Simulation summary

Crystal	Symmetry	Method	Remark	Calculated k-mesh bandgap (can be wider than the actual bandgap, values under 0.1 eV given as 0) [eV]
LiCoFeF6	No. 150	r2SCAN	-	0.71
TbMn4Sb12	No. 204	PBE	4f levels left out	0.00
CaEu2Al3Ge3	No. 194	PBE+U	-	0.00
NaLi5Mn3F18	No. 5	PBE+U	-	3.15
Pb4Cr2O7	No. 64	PBE+U	-	1.26
Zn2InMn3O8	R-3m	PBE+U	-	0.00
NdCr4C	Cmmm	PBE	4f levels left out	0.00
Ir9Ni3C5	No. 189	PBE	-	0.00
CsFeZn3F9	No. 188	PBE+U	-	1.95
EuNi7In6	No. 72	PBE+U	-	0.00
RbNdFe4As4	P4/mmm	PBE	4f levels left out	0.00
Fe4MnO8	No. 12	r2SCAN	-	0.00
Na2MnSnO4	No. 31	r2SCAN	-	0.79
Lu6Co2In	No. 71	PBE	-	0.00
Li4Cr3AlO8	No. 5	r2SCAN	-	2.95
NaMn2F6	No. 150	r2SCAN	-	0.00
ScV3FeO8	No. 36	PBE+U	-	1.20
Ca2CoAsO6	C2/m	r2SCAN	-	0.64
Na4Cr6TlO12	No. 2	r2SCAN	-	0.14
NiHg2Al4	Cmcm	PBE	-	0.00
K2Cr2Ga2O7	P-3m1	PBE+U	-	2.24
V4Ni2O9F3	No. 38	r2SCAN	-	0.46
InFeO2	No. 70	PBE+U	-	0.00
RbV3NbO9	Pmn21	r2SCAN	-	0.37
Co2MnFe3O8	R-3m	PBE+U	-	0.00
hexagonal rubidium nickel trifluoride	-	r2SCAN	-	3.24
SrDyMn4O7	C2	PBE+U	4f levels left out	0.00
Rb2LiCr3F12	No. 166	r2SCAN	-	2.33
Li2VOF4	No. 63	r2SCAN	-	0.40
CdFeTa2O7	No. 46	PBE+U	-	1.97
Ag4Cr3NiO8	No. 10	r2SCAN	-	0.00
ordered Ba0.5Sr0.5Ni2	No. 62	PBE	-	0.00